Calculated properties

* PtIrBa2Si2 [P21, no. 4]: DFT-r2SCAN net spin moment 0.00 μB per atom
* Sn8In3Ir9K3 [P-6m2, no. 187]: r2SCAN+rVV10 (remark: the magnetic order is undecided) max. atomic moment 0.09 Bohr magnetons, saturation magnetic polarisation Js 0.01 T, absolute DOS spin polarization at EF 3 %
* Sn7Ge15IrSbO48 [P1, no. 1]: r2SCANh net spin moment 0.00 μB per atom
* Bi3In3Hf12Cs [R-3m, no. 166]: r2SCAN+rVV10 elongation of the equilibrium morphology 1, ECS flatness 8.47, dominant facet family's share of the equilibrium crystal shape (ECS) area 82 %, weighted surface energy γ̄ (Wulff shape) 0.40 J/m^2, Wadell sphericity of the Wulff polyhedron 0.47
* Zr4TiGe3 [I4/mcm], (411) surface: DFT-r2SCAN E_surf 1.85 J/m^2
* Bi7BeCuPd15 [P1, no. 1]: r2SCAN, from the elastic constants longitudinal elastic wave velocity of the polycrystalline aggregate 3.43 km/s, S-wave velocity VS of the polycrystalline aggregate 1.33 km/s, Debye characteristic temperature from elastic data 170 K
* VAl38N39 [Cm, no. 8]: DFT-r2SCAN formation enthalpy -1.60 eV atom⁻¹
* PtGeO4 [Cmmm], (100) surface: DFT-r2SCAN vacuum work function 6.69 eV
* Ag15Pd2Ir15S32 [Pm]: r2SCANh calculated Eg 1.12 eV
* Mn3CdTe4 [P-43m, no. 215]: r2SCAN+rVV10 crystal density 5.14 g/cm3, energy above the convex hull of competing phases 25 meV/atom, crystal binding energy relative to isolated atoms 3.25 eV atom⁻¹
* Al5MnEr6O18 [P-1, no. 2]: DFT-r2SCAN shear elastic modulus 114 GPa, modulus of elasticity 291 GPa
* MoSiO5 (001) [P4/n, no. 85]: r2SCAN+U+rVV10 IP 8.60 eV
* BeRe5Zr3 [R-3, no. 148]: DFT-r2SCAN net spin moment 0.00 μB per atom
* In4CuSbF20 [P-1, no. 2]: HSE06+D3 formation enthalpy -2.36 eV atom⁻¹
* CuAg2AsSe4 [I-4, no. 82]: r2SCAN+rVV10 net spin moment 0.00 μB per atom
* PtNiCo4 [C2, no. 5]: DFT-r2SCAN atomic volume 11.6 Å³/atom
* WTiC2 (10-14) [R-3m, no. 166]: DFT-r2SCAN vacuum work function 3.78 eV
* CsNaCa2Re2O10 [P4/nmm]: DFT-PBEsol shear elastic modulus 14 GPa, modulus of elasticity 38 GPa
* Th2SrBaRb2Cs2O8 (001) [C2/m, no. 12]: DFT-r2SCAN (remark: about 1.7 eV more on a face of like energy) VBM depth below vacuum (semi-local functional) 1.41 eV, χ (semilocal DFT) -1.48 eV
* CeMgZr3N6 [P21/m]: DFT-r2SCAN atomic volume 12.6 Å³/atom
* NaTi9Ta4NS25 [P1], (001) surface, slab: large: DFT-r2SCAN H adsorption energy (r2SCAN) -0.19 eV, OH adsorption energy (r2SCAN) 0.68 eV, E_ads(H) − E_ads(OH) (r²SCAN) -0.87 eV
* Cu5SeS2 [Cmc21, no. 36]: DFT-r2SCAN net spin moment 0.00 μB per atom
* MgK2S2 [Ibam, no. 72]: r2SCAN+rVV10 formation enthalpy -1.52 eV atom⁻¹
* CsNaLu2Te4 [R-3m]: r2SCAN+rVV10 shear elastic modulus 21 GPa, modulus of elasticity 53 GPa
* Be5Ca [P6/mmm, no. 191]: DFT-PBEsol formation enthalpy 0.10 eV atom⁻¹
* SrRuO5 [P-1, no. 2]: r2SCAN+U max. atomic moment 1.58 Bohr magnetons, saturation magnetic polarisation Js 0.00 T, energy of the lowest non-ferromagnetic order relative to the ferromagnetic state -106 meV per magnetic atom
* Ca2Hg5Cd5O12H2Cl2 [P21/m, no. 11]: HSE06+D3 net spin moment 0.00 μB per atom
* W2Rb3O8 [C2/m, no. 12]: DFT-r2SCAN compression modulus 27 GPa
* Ir6Y2B [Fm-3m, no. 225]: DFT-r2SCAN formation enthalpy -0.71 eV atom⁻¹
* BiY3O6 [P-1, no. 2]: DFT-r2SCAN atomic volume 15.7 Å³/atom
* VFeRuAl [P4/nmm], (113) surface, no spin: DFT-r2SCAN vacuum work function 4.41 eV
* alpha-niobium oxyphosphate: DFT-HSE06 calculated minimum direct band gap 5.20 eV, calculated band gap including spin-orbit coupling 4.96 eV